With DFT (PBEsol), we obtain for NbB2 in P-3m1 a formation energy of -0.52 eV atom⁻¹. Experimentally, NbB2 (P6/mmm) has a formation enthalpy of -251.2 kJ/mol (298 K).